DFT results

When a surface Rh atom (bonded to 9 Rh, and to N of the adsorbate; 0.2 Å above the adsorbate-free surface's top heavy atom) beside intact adsorbed NF3 on pristine rhodium (111) substrate (θ = 1.01 nm⁻²) is calculated with r2SCAN ΔSCF on r2SCAN+rVV10 geometries (remark: its lab check passed, but had no case like this; at best metastable, as a reacted form is lower), the Rh 3d5/2 core-level binding energy relative to E$_F$ (calibrated against one experimental peak) is 307.29 eV, the Rh 3d5/2 binding energy shift relative to the substrate peak is 0.07 eV, the initial-state contribution to the Rh 3d5/2 core-level shift relative to the substrate peak is -0.10 eV and the screening component of the substrate-referenced rhodium 3d5/2 binding-energy shift is 0.17 eV.